DFT results

When the reaction O-H* + HfCp(NMe2)3 → O-Hf(C5H5)(NMe2)2* + HNMe2 (HfCp(NMe2)3 = (cyclopentadienyl)tris(dimethylamido)hafnium) at a full inhibitor layer of 1-hexyne (bound by BuCCH + OH* → C6H9* + H2O; 5.0 per nm²) on amorphous HfO₂ with 6.7 OH per 100 Å² of surface (surface cell area 1.19 nm²) is calculated with optB88-vdW//r2SCAN+rVV10 (remark: not checked against measurements; from a constrained structure, not a true saddle; one patch of a glass that a learned potential made), the apparent barrier (transition state vs. separated reactants) is 6.99 eV, the transition-state energy relative to the adsorbed state is 8.13 eV and the change in transition-state energy due to the inhibitor (inhibited − uninhibited, most favorable site on each) is 8.72 eV.

When the reaction [C3H4F3S]* + MoCl5 → Cl* + [C3H4F3S]MoCl4 at a full inhibitor layer of CF3C2H4SH (bound by CF3C2H4SH → C3H4SF3* + ½ H2; 5.6 per nm²) on pristine TiN(100) (surface cell area 1.78 nm²) is calculated with r2SCAN+rVV10 (remark: not checked against measurements; the top may be a constrained point on the way into the layer), the apparent barrier (transition state vs. separated reactants) is 2.91 eV.

When the reaction Hf(NMe2)4 → C8H23HfN4* + H* (by C-H scission; Hf(NMe2)4 = tetrakis(dimethylamido)hafnium) at a full inhibitor layer of p-toluidine (bound by toluidine → C7H8N* + ½ H2; 1.9 per nm²), less one molecule per cell, on bare Ru(0001) surface (surface cell area 1.57 nm²) is calculated with optB88-vdW//r2SCAN+rVV10 (remark: not checked against measurements), the apparent barrier (transition state vs. separated reactants) is -1.58 eV, the transition-state energy relative to the adsorbed state is 0.34 eV, the change in transition-state energy due to the inhibitor (inhibited − uninhibited, most favorable site on each) is 1.14 eV and the adsorbed-product state energy with respect to the isolated reactants is -2.32 eV.

When the reaction HfI4 → HfI3* + I* at a full inhibitor layer of aniline (bound by aniline → C6H6N* + ½ H2; 2.7 per nm²) on bare W(110) surface (surface cell area 1.48 nm²) is calculated with rev-vdW-DF2//r2SCAN+rVV10 (remark: not checked against measurements; a higher saddle may lie on the way), the apparent barrier (transition state vs. separated reactants) is -0.60 eV, the transition-state energy relative to the adsorbed state is 0.15 eV and the change in transition-state energy due to the inhibitor (inhibited − uninhibited, most favorable site on each) is 4.10 eV.

When the reaction O-[C3H9Si]* + Si(NCO)4 → O-Si(NCO)3* + [C3H9Si]NCO at a full inhibitor layer of (dimethylamino)trimethylsilane (bound by SiMe3(NMe2) + H* → SiC3H9* + C2H7N; 0.7 per nm²) on methylated amorphous SiO₂ with 2.8 × 10¹⁴ Si-CH₃/cm² and 1.4 × 10¹⁴ OH/cm² (SiOCH model) (surface cell area 1.45 nm²) is calculated with rev-vdW-DF2//r2SCAN+rVV10 (remark: not checked against measurements; one patch of a glass that a learned potential made; the slab may have a lower form), the apparent barrier (transition state vs. separated reactants) is 1.75 eV, the transition-state energy relative to the adsorbed state is 2.40 eV, the adsorbed-product state energy with respect to the isolated reactants is -0.66 eV and the ΔE_rxn (separated reactants → separated products) is -0.35 eV.

When the reaction HfCl4 → HfCl3* + Cl* at a full inhibitor layer of FC6H4NH2 (bound by FC6H4NH2 → C6H5NF* + ½ H2; 5.4 per nm²), less one molecule per cell, on bare Cu(111) (1.48 nm² cell) is calculated with rev-vdW-DF2//r2SCAN+rVV10 (remark: not checked against measurements; the inhibitors move aside, over an unknown barrier; the top may be a constrained point on the way into the layer), the apparent barrier (transition state vs. separated reactants) is 0.73 eV, the transition-state energy relative to the adsorbed state is 1.08 eV and the change in transition-state energy due to the inhibitor (inhibited − uninhibited, most favorable site on each) is 1.37 eV.